Calculated properties

At the PET-OMat-S (machine-learned potential) level, tetragonal Nb5Ru (space group P4/mmm, tetragonal) (uniaxial strain ∥ [100]: +0.8%) shows a lowest optical phonon at the zone centre (negative if imaginary) of 73.48 cm⁻¹.
According to MACE-MPA-0 (machine-learned potential), MgY2Zn (space group Fm-3m) has a lowest optical phonon at the zone centre (negative if imaginary) of 90.27 cm⁻¹.